1. PbTi(PO4)2 (space group #15), electrons: r2SCAN + SOC Seebeck coefficient (1e+18 cm⁻³ doping, 900 K) -806 μV K⁻¹, Seebeck coefficient (1e+19 cm⁻³ doping, 900 K) -607 μV K⁻¹, Seebeck coefficient (1e+20 cm⁻³ doping, 900 K) -408 μV K⁻¹, Seebeck coefficient (1e+21 cm⁻³ doping, 900 K) -209 μV K⁻¹
2. LaCuW2O8 (space group P-1), electrons: HSE06 + SOC Seebeck coefficient (1e+18 cm⁻³ doping, 900 K) -739 μV K⁻¹, Seebeck coefficient (1e+19 cm⁻³ doping, 900 K) -541 μV K⁻¹, Seebeck coefficient (1e+20 cm⁻³ doping, 900 K) -343 μV K⁻¹, Seebeck coefficient (1e+21 cm⁻³ doping, 900 K) -150 μV K⁻¹
3. Dion–Jacobson perovskite RbSr2Nb3O10, holes: r2SCAN + SOC Seebeck coefficient (1e+18 cm⁻³ doping, 900 K) 834 μV K⁻¹, Seebeck coefficient (1e+19 cm⁻³ doping, 900 K) 636 μV K⁻¹, Seebeck coefficient (1e+20 cm⁻³ doping, 900 K) 437 μV K⁻¹, Seebeck coefficient (1e+21 cm⁻³ doping, 900 K) 237 μV K⁻¹
4. CaMg2Bi2 (space group #164), electrons: HSE06 + SOC Seebeck coefficient (1e+18 cm⁻³ doping, 900 K) -194 μV K⁻¹, Seebeck coefficient (1e+19 cm⁻³ doping, 900 K) -420 μV K⁻¹, Seebeck coefficient (1e+20 cm⁻³ doping, 900 K) -263 μV K⁻¹, Seebeck coefficient (1e+21 cm⁻³ doping, 900 K) -101 μV K⁻¹
5. kotoite-type cadmium orthoborate, electrons: r2SCAN + SOC Seebeck coefficient (1e+18 cm⁻³ doping, 900 K) -512 μV K⁻¹, Seebeck coefficient (1e+19 cm⁻³ doping, 900 K) -316 μV K⁻¹, Seebeck coefficient (1e+20 cm⁻³ doping, 900 K) -139 μV K⁻¹
6. HfBe5 (space group #191), holes: HSE06 + SOC Seebeck coefficient (1e+18 cm⁻³ doping, 900 K) 19 μV K⁻¹, Seebeck coefficient (1e+19 cm⁻³ doping, 900 K) 19 μV K⁻¹, Seebeck coefficient (1e+20 cm⁻³ doping, 900 K) 19 μV K⁻¹, Seebeck coefficient (1e+21 cm⁻³ doping, 900 K) 21 μV K⁻¹
7. BaCaTa2O7 (space group #71), holes: HSE06 + SOC Seebeck coefficient (1e+18 cm⁻³ doping, 900 K) 731 μV K⁻¹, Seebeck coefficient (1e+19 cm⁻³ doping, 900 K) 533 μV K⁻¹, Seebeck coefficient (1e+20 cm⁻³ doping, 900 K) 334 μV K⁻¹, Seebeck coefficient (1e+21 cm⁻³ doping, 900 K) 141 μV K⁻¹
8. tungstic oxide (WO3) (space group #129), holes: r2SCAN + SOC (remark: The undoped crystal's own electrons and holes change the coefficient by 10 μV/K or more up to 10¹⁸ per cm³ at 600 K and up to 10¹⁹ at 900 K, and the second set's often at heavier doping and lower temperature too. Those values, of which some even have their sign reversed, hang on the gap, and on giving electrons and holes the same relaxation time. r2SCAN usually makes a gap too narrow. HSE06 gives these bands a gap of 1.70 eV) Seebeck coefficient (1e+18 cm⁻³ doping, 900 K) -196 μV K⁻¹, Seebeck coefficient (1e+19 cm⁻³ doping, 900 K) 490 μV K⁻¹, Seebeck coefficient (1e+20 cm⁻³ doping, 900 K) 362 μV K⁻¹, Seebeck coefficient (1e+21 cm⁻³ doping, 900 K) 169 μV K⁻¹
9. sodium hexahydroxostannate(IV) (Na2Sn(OH)6) (space group #148), electrons: r2SCAN + SOC Seebeck coefficient (1e+18 cm⁻³ doping, 900 K) -535 μV K⁻¹, Seebeck coefficient (1e+19 cm⁻³ doping, 900 K) -339 μV K⁻¹, Seebeck coefficient (1e+20 cm⁻³ doping, 900 K) -157 μV K⁻¹
10. Y3AlO6 (space group #148), holes: HSE06 + SOC Seebeck coefficient (1e+18 cm⁻³ doping, 900 K) 811 μV K⁻¹, Seebeck coefficient (1e+19 cm⁻³ doping, 900 K) 613 μV K⁻¹, Seebeck coefficient (1e+20 cm⁻³ doping, 900 K) 415 μV K⁻¹, Seebeck coefficient (1e+21 cm⁻³ doping, 900 K) 220 μV K⁻¹
11. Sc2SiO4(CO3) (space group #2), electrons: r2SCAN + SOC Seebeck coefficient (1e+18 cm⁻³ doping, 900 K) -796 μV K⁻¹, Seebeck coefficient (1e+19 cm⁻³ doping, 900 K) -597 μV K⁻¹, Seebeck coefficient (1e+20 cm⁻³ doping, 900 K) -399 μV K⁻¹, Seebeck coefficient (1e+21 cm⁻³ doping, 900 K) -199 μV K⁻¹
12. Ba3Lu4O9 (space group #146), electrons: r2SCAN + SOC Seebeck coefficient (1e+18 cm⁻³ doping, 900 K) -703 μV K⁻¹, Seebeck coefficient (1e+19 cm⁻³ doping, 900 K) -505 μV K⁻¹, Seebeck coefficient (1e+20 cm⁻³ doping, 900 K) -314 μV K⁻¹, Seebeck coefficient (1e+21 cm⁻³ doping, 900 K) -146 μV K⁻¹
13. wurtzite zinc(II) oxide, holes: r2SCAN + SOC (remark: The undoped crystal's own electrons and holes change the coefficient by 10 μV/K or more up to 10¹⁸ per cm³ at 900 K, and the second set's often at heavier doping and lower temperature too. Those values hang on the gap, and on giving electrons and holes the same relaxation time. r2SCAN usually makes a gap too narrow. HSE06 gives these bands a gap of 2.52 eV) Seebeck coefficient (1e+18 cm⁻³ doping, 900 K) 780 μV K⁻¹, Seebeck coefficient (1e+19 cm⁻³ doping, 900 K) 602 μV K⁻¹, Seebeck coefficient (1e+20 cm⁻³ doping, 900 K) 405 μV K⁻¹, Seebeck coefficient (1e+21 cm⁻³ doping, 900 K) 217 μV K⁻¹
14. Nb2Ru3Si2 (space group R3m), electrons: r2SCAN + SOC (remark: The undoped crystal's own electrons and holes change the coefficient by 10 μV/K or more up to 10¹⁸ per cm³ at 300 K, up to 10¹⁹ at 600 K and up to 10²⁰ at 900 K, and the second set's often at heavier doping and lower temperature too. Those values hang on the gap, and on giving electrons and holes the same relaxation time. HSE06 gives these bands a gap of 0.65 eV) Seebeck coefficient (1e+18 cm⁻³ doping, 900 K) -88 μV K⁻¹, Seebeck coefficient (1e+19 cm⁻³ doping, 900 K) -109 μV K⁻¹, Seebeck coefficient (1e+20 cm⁻³ doping, 900 K) -167 μV K⁻¹, Seebeck coefficient (1e+21 cm⁻³ doping, 900 K) -63 μV K⁻¹
15. Sr2ZnZrS5 (space group #36), holes: r2SCAN + SOC (remark: The undoped crystal's own electrons and holes change the coefficient by 10 μV/K or more up to 10¹⁸ per cm³ at 900 K, and the second set's often at heavier doping and lower temperature too. Those values hang on the gap, and on giving electrons and holes the same relaxation time. r2SCAN usually makes a gap too narrow. HSE06 gives these bands a gap of 1.73 eV) Seebeck coefficient (1e+18 cm⁻³ doping, 900 K) 668 μV K⁻¹, Seebeck coefficient (1e+19 cm⁻³ doping, 900 K) 507 μV K⁻¹, Seebeck coefficient (1e+20 cm⁻³ doping, 900 K) 313 μV K⁻¹, Seebeck coefficient (1e+21 cm⁻³ doping, 900 K) 140 μV K⁻¹
16. indium orthotantalate (InTaO4) (space group #12), holes: r2SCAN + SOC Seebeck coefficient (1e+18 cm⁻³ doping, 900 K) 835 μV K⁻¹, Seebeck coefficient (1e+19 cm⁻³ doping, 900 K) 636 μV K⁻¹, Seebeck coefficient (1e+20 cm⁻³ doping, 900 K) 438 μV K⁻¹, Seebeck coefficient (1e+21 cm⁻³ doping, 900 K) 245 μV K⁻¹
17. Li2(BF4)F (space group I41/amd), holes: HSE06 + SOC (remark: The holes are so heavy that they may hop rather than move in bands, which the calculation assumes) Seebeck coefficient (1e+18 cm⁻³ doping, 900 K) 942 μV K⁻¹, Seebeck coefficient (1e+19 cm⁻³ doping, 900 K) 743 μV K⁻¹, Seebeck coefficient (1e+20 cm⁻³ doping, 900 K) 545 μV K⁻¹, Seebeck coefficient (1e+21 cm⁻³ doping, 900 K) 346 μV K⁻¹
18. CsLiSO3·2H2O (space group #8), electrons: r2SCAN + SOC Seebeck coefficient (1e+18 cm⁻³ doping, 900 K) -732 μV K⁻¹, Seebeck coefficient (1e+19 cm⁻³ doping, 900 K) -534 μV K⁻¹, Seebeck coefficient (1e+20 cm⁻³ doping, 900 K) -336 μV K⁻¹, Seebeck coefficient (1e+21 cm⁻³ doping, 900 K) -146 μV K⁻¹
19. LiSmCu2P2 (space group #164), electrons: r2SCAN + SOC (remark: The undoped crystal's own electrons and holes change the coefficient by 10 μV/K or more up to 10²⁰ per cm³ at 300 K, up to 10²¹ at 600 K and up to 10²¹ at 900 K, and the second set's often at heavier doping and lower temperature too. Those values hang on the overlap, and on giving electrons and holes the same relaxation time. r2SCAN can close a real gap. In the DFT code and without spin-orbit coupling, HSE06 gives these bands no gap) Seebeck coefficient (1e+18 cm⁻³ doping, 900 K) -5 μV K⁻¹, Seebeck coefficient (1e+19 cm⁻³ doping, 900 K) -5 μV K⁻¹, Seebeck coefficient (1e+20 cm⁻³ doping, 900 K) -9 μV K⁻¹, Seebeck coefficient (1e+21 cm⁻³ doping, 900 K) -27 μV K⁻¹
20. BT2 (BaTi2O5) (space group #62), holes: HSE06 + SOC (remark: The holes are so heavy that they may hop rather than move in bands, which the calculation assumes) Seebeck coefficient (1e+18 cm⁻³ doping, 900 K) 836 μV K⁻¹, Seebeck coefficient (1e+19 cm⁻³ doping, 900 K) 638 μV K⁻¹, Seebeck coefficient (1e+20 cm⁻³ doping, 900 K) 440 μV K⁻¹, Seebeck coefficient (1e+21 cm⁻³ doping, 900 K) 240 μV K⁻¹
21. LiScGeO4 (space group #62), holes: r2SCAN + SOC Seebeck coefficient (1e+18 cm⁻³ doping, 900 K) 817 μV K⁻¹, Seebeck coefficient (1e+19 cm⁻³ doping, 900 K) 619 μV K⁻¹, Seebeck coefficient (1e+20 cm⁻³ doping, 900 K) 420 μV K⁻¹, Seebeck coefficient (1e+21 cm⁻³ doping, 900 K) 224 μV K⁻¹
22. PbFCl-type praseodymium oxide chloride, electrons: r2SCAN + SOC Seebeck coefficient (1e+18 cm⁻³ doping, 900 K) -560 μV K⁻¹, Seebeck coefficient (1e+19 cm⁻³ doping, 900 K) -364 μV K⁻¹, Seebeck coefficient (1e+20 cm⁻³ doping, 900 K) -182 μV K⁻¹, Seebeck coefficient (1e+21 cm⁻³ doping, 900 K) -103 μV K⁻¹
23. M'-lutetium orthotantalate, electrons: HSE06 + SOC Seebeck coefficient (1e+18 cm⁻³ doping, 900 K) -793 μV K⁻¹, Seebeck coefficient (1e+19 cm⁻³ doping, 900 K) -595 μV K⁻¹, Seebeck coefficient (1e+20 cm⁻³ doping, 900 K) -397 μV K⁻¹, Seebeck coefficient (1e+21 cm⁻³ doping, 900 K) -204 μV K⁻¹
24. LiGaAs2O7 (space group C2), holes: HSE06 + SOC Seebeck coefficient (1e+18 cm⁻³ doping, 900 K) 840 μV K⁻¹, Seebeck coefficient (1e+19 cm⁻³ doping, 900 K) 641 μV K⁻¹, Seebeck coefficient (1e+20 cm⁻³ doping, 900 K) 443 μV K⁻¹, Seebeck coefficient (1e+21 cm⁻³ doping, 900 K) 247 μV K⁻¹